Computed values

1. Ca3PdGa3Ge2 (P-62m): LAK (remark: doubtful: it includes the strain energy of another functional's geometry) formation enthalpy -0.59 eV atom⁻¹